DFT results

When Ba2ZrO2Se2 (I4/mmm) is calculated with r²SCAN, the mean atomic volume is 23 A^3/atom. When SiCl4 (I-43m, #217) is calculated with rVV10, the mean atomic volume is 32 A^3/atom.